Calculations on formation of cyclo[C(CH2)CHCHCHCH]* and O* from cyclo[C(CH2O)CHCHCHCH]* on the Rh(100) facet with harmonic transition-state theory on optB88-vdW//rev-vdW-DF2 (remark: the same calculation in rev-vdW-DF2 missed its lab check on barriers) yield a log10 of the forward rate constant in s⁻¹ (200 °C) of 4.3, a log10 of the forward rate constant in s⁻¹ (300 °C) of 6.0, a log10 of the forward rate constant in s⁻¹ (400 °C) of 7.1 and a log10 of the backward rate constant in s⁻¹ (300 °C, per site at unit coverages) of 1.9.
Calculations on the elementary step MoO2I2* → MoO2I* + I* on CO-covered Mo(110) with 10.7 preadsorbed CO per nm² (surface cell area 1.12 nm²) with harmonic transition-state theory on rev-vdW-DF2 (remark: this method missed its lab check on clean surfaces' barriers; the layer rearranges into a higher form than its reference, and a lower one may exist; the barrier may be too high, as the path starts above the reactants' lowest state; the saddle has no imaginary mode on a rigid slab; may be too fast, as any rise to the separated fragments isn't counted) yield a log10 of the forward rate constant in s⁻¹ (200 °C) of -2.3, a log10 of the forward rate constant in s⁻¹ (300 °C) of 0.3 and a log10 of the forward rate constant in s⁻¹ (400 °C) of 2.1.